Calculated properties

formula; symmetry; observed; functional; remark; enthalpy of formation [eV atom⁻¹]
Li₈Mn₃Hf; P3m1; -; MACE-MPA-0 (machine-learned potential); not the ground state; 0.36
aluminum titanate; Pnnm; Al2TiO5 (Cmcm): formation enthalpy = -2607 kJ/mol (298 K); SevenNet-0+D3(BJ) (machine-learned potential); -; -3.02
Sn₄Cu₂NbZr; Cm; -; HSE06 hybrid DFT; doubtful: it includes the strain energy of another functional's geometry; -0.23
yttrium(III) selenide; R3̄; -; HSE06 hybrid DFT; doubtful: it includes the strain energy of another functional's geometry; -2.16
Mg₂PbS₃; P3m1; -; DFT-LDA; -; -1.09
magnesium tin nitride; R3̄m; -; DFT (PBEsol); -; -0.40
BaHSI; P6₃mc; -; DFT (PBEsol); -; -1.39
Al₃In₃P₂As₄; P3m1; -; DFT (PBEsol); -; -0.31